Calculated properties

Q: What does PBEsol on HSE06 geometries give for interstitial W in monoclinic HfO2 (P21/c) (charge -3, spin 1/2, about C1 symmetry, nucleus: Hf with 7 O at 2.06 to 2.35 Å and 1 W at 2.73 Å, 2.73 Å from the atom with the most spin) (remark: hardly checked against measurements for such a metal; this charge is never the stable one; the isotropic part lacks core polarization)?
A: The A_iso(¹⁷⁷Hf) is 20.6 MHz and the dipolar ¹⁷⁷Hf hyperfine coupling constant T (A∥ = a_iso + 2T) is 1.90 MHz.